First-principles data

Mg at the coincidence interface of Mo(110) with TiN(001), substituting for Mo 3.2 Å from the interface plane, one solute atom per 0.84 nm², matched at 12:10 surface cells, rotated by 26.2°, TiN strained by -1.9% and -4.1% by r2SCAN (remark: not checked against measurements; an idealized interface, with no sites tried inside the TiN) => segregation energy from a substitutional site in bulk Mo (negative if bound) -0.23 eV
elementary step ZrF4(ads) + AlH2(ads) → AlH2F(ads) + ZrF3(ads) on Al-terminated D0_23 ZrAl3(110) by harmonic transition-state theory on rev-vdW-DF2 (remark: this method missed its lab check on barriers) => log10 of the forward rate constant in s⁻¹ (200 °C, per site at unit coverages) 5.1, log10 of the forward rate constant in s⁻¹ (300 °C, per site at unit coverages) 6.5, log10 of the forward rate constant in s⁻¹ (400 °C, per site at unit coverages) 7.6, log10 of the backward rate constant in s⁻¹ (300 °C, per site at unit coverages) 10.5
the gas-phase protolysis Ru(OH)Cl3 + H2O → Ru(OH)2Cl2 + HCl by ωB97X-D3(BJ) => Ru-Cl distance (reacting bond in the first reactant) 2.21 Å, Ru-Cl Mayer bond order (reacting bond in the first reactant) 1.06, Hirshfeld charge on the Ru in the first reactant 0.58 e, H-O distance (reacting bond in the second reactant) 0.96 Å, H-O Mayer bond order (reacting bond in the second reactant) 1.00
Al3Ir (P63/mmc, No. 194), substrate-free layer, 0.77 nm thick, parallel to the (0001) plane, 6 atomic layers, both faces Al-terminated and cut 1.32 Å above the next Al/Ir layer by PBEsol on rescaled r²SCAN geometries (remark: this method missed its lab check on elements' work functions) => work function 3.65 eV
uncovered (111) face of iridium, band of the rock of CH3 bonded to N (mixed with the antisymmetric deformation of CH3 bonded to N; the highest in wavenumber of 4 such; 3 modes per cell) at the reacting site after the step Hf(NMe2)4 → Hf(NMe2)3* + NMe2*, 1.0 nm² cell by r²SCAN+rVV10 (remark: not checked against measurements; the product may have lower forms) => infrared intensity (per cell, field normal to the surface) 10 km/mol
protolytic elimination of HI from Ta(OH)3I2 + H2O to form Ta(OH)4I in the gas phase by ωB97X-D3(BJ) => Ta-O distance (new bond in the first product) 1.90 Å, Ta-O Mayer bond order (new bond in the first product) 1.18, Hirshfeld charge on the Ta in the first product 0.80 e, H-I distance (new bond in the second product) 1.61 Å, H-I Mayer bond order (new bond in the second product) 0.99
freestanding (100)-oriented HfO2 thin film 6 cation layers thick, cut from the ferroelectric orthorhombic Pca2_1 phase, polar axis c, 1×2 cell, bare, doped with 1 Zr for Hf per 51 Å² cell, dopants in the second cation layer by one-shot HSE06 on r²SCAN+rVV10 orbitals and geometries (remark: not checked against measurements; the k-mesh can miss a band edge) => ionisation energy (face near the dopants) 8.41 eV, ionisation energy (far face) 8.44 eV, electron affinity (face near the dopants) 2.89 eV, electron affinity (far face) 2.93 eV, theoretical band gap (counting any surface states) 5.5 eV
single-layer MoS2 loaded with 8.6 nm⁻² of added O, recoil ejection of SO from the surface, kick along the outward normal to the group SO as a whole, which has 2 S-O bonds to the surface and whose S lies 3.25 Å below the highest atom, 1.40 nm² cell at 0 K, one trajectory after a recoil of 3.075 eV by r²SCAN molecular dynamics (remark: may be off, as the trajectory didn't conserve energy well) => angle of its flight from the normal (as the SO2 comes clear) 33 degrees, kinetic energy of its lateral motion (as the SO2 comes clear) 0.10 eV, kinetic energy of its rotation and vibration (as the SO2 comes clear) 0.17 eV, kinetic energy of the slab (as the SO2 comes clear) 1.42 eV, largest displacement in the slab (as the SO2 comes clear) 2.51 Å
a-InGaZnO4 (cooled at 3 K/ps) with interstitial O, at a site where it rests at charge 0 as a peroxide ion, with O bonded to Ga at 2.01 Å, In at 2.19 Å, In at 2.30 Å, and O bonded to Zn at 1.96 Å, In at 2.42 Å, Fermi level at the conduction band minimum, against ½O2 by HSE06 (remark: a learned potential made the glass; not checked against measurements, and a related check on crystals missed; a single hole may be bound too weakly; one site in one model) => formation energy (charge -1) 0.47 eV
cubic Y2O3 (Ia-3), Ge on Y's site next to interstitial H, charge +1, spin 1/2, on the Y site with 6 O at a mean 2.28 Å, about C1 symmetry, nucleus: O with 1 Ge at 1.82 Å and 3 Y at 2.32 to 2.47 Å, 1.82 Å from the atom with the most spin by DD-PBE0 on HSE06 geometries (remark: this charge is never the stable one) => isotropic ¹⁷O hyperfine coupling a -42.1 MHz, axial ¹⁷O hyperfine coupling b (A∥ = a + 2b) -14.0 MHz, quadrupole coupling eQVzz/h of ¹⁷O -4.81 MHz, net spin on the atom (in its Voronoi cell) 0.081 electrons
amorphous indium gallium zinc oxide with an atomic ratio of In:Ga:Zn = 10:1:1, O atom (bonded to 3 In; 3.62 Å from the defect) at interstitial H (charge -1; as a hydroxyl; nearest metals In at 2.5 Å, In at 2.7 Å, In at 2.8 Å, Ga at 2.8 Å and Ga at 2.9 Å) by LAK on r²SCAN geometries (remark: such values missed their lab check; a learned potential made the glass; it may ionize in a larger cell; metals trap two of the electrons, and in HSE06 such forms are almost never as stable as charge +1) => quadrupole coupling C_Q of ¹⁷O 5.38 MHz
SiO2 on Si(001) under 1.5% biaxial compression, O atom (bonded to 2 Si at 1.60 to 1.71 Å with an angle of 140°; 3.0 Å from the defect's centre; 1.8 Å into the amorphous SiO2 from the interface) at interstitial O (charge -1; spin moment 1 μB; 4.1 Å into the amorphous SiO2 from the interface) in a stack by HSE06 ΔSCF (remark: atoms' shifts narrowly missed their lab check; one small model of the interface; the mean of any spin-split line; includes a wider rearrangement of the stack; atoms move off their sites; a lower structure may be missing; not converged with the cell's size) => core-level O 1s binding-energy shift (relative to the mean line inside the amorphous SiO2 without the defect) -2.08 eV
gaseous phosphorus pentafluoride (PF5), F atom (bonded to P; F-P 1.54 Å; one of 3 alike), isolated molecule by all-electron r²SCAN ΔSCF on r²SCAN+rVV10 geometries => core-level F 1s binding-energy shift (relative to F bonded to H in gaseous HF) 0.93 eV
baddeleyite-type hafnia, boron at the hafnium position (B_{Hf}), charge +3, B relaxed off the site, like an interstitial beside a vacancy, no free-carrier scattering, 1e20 defects/cm³, averaged over directions by r²SCAN + T-matrix and Boltzmann transport (remark: this method missed its lab check on dopants that give free carriers; the defect's scattering is probably a little low; the host's anharmonic force constants fit less well than usual) => lattice thermal conductivity at 300 K (free paths limited by boundaries to 20 nm) 4.17 W/(m K), lattice thermal conductivity at 300 K (free paths limited by boundaries to 100 nm) 5.90 W/(m K), lattice thermal conductivity at 300 K (free paths limited by boundaries to 1000 nm) 7.97 W/(m K)
amorphous indium gallium zinc oxide with an atomic ratio of In:Ga:Zn = 2:3:1, O atom (of a hydroxyl; neighbours Zn at 2.18 Å (which has 6 O), In at 2.20 Å (3 O), In at 2.28 Å (6 O); H at 1.001 Å; 1.0 Å from the defect) at interstitial H (charge -1; as a hydroxyl; nearest metals Zn at 2.2 Å, In at 2.4 Å, In at 2.6 Å, In at 2.8 Å and Ga at 3.3 Å) by HSE06 ΔSCF on r²SCAN geometries (remark: a learned potential made the glass; metals trap two of the electrons, and in HSE06 such forms are almost never as stable as charge +1; without the cell's charged background, about 0.2 eV higher per unit of positive charge) => core-level O 1s binding-energy shift (relative to its element's mean in the defect-free film) 0.81 eV
amorphous Ga-Zn oxide (Ga:Zn = 5:1), Zn atom (bonded to 5 O; to 4 O without the defect; 3.30 Å from the defect) at interstitial H (charge +1; as a hydroxyl; nearest metals Ga at 2.4 Å, Zn at 2.5 Å, Ga at 3.0 Å, Ga at 3.1 Å and Ga at 3.2 Å) by HSE06 on r²SCAN geometries (remark: such values missed their lab check; a learned potential made the glass) => quadrupole coupling C_Q of ⁶⁷Zn 22.8 MHz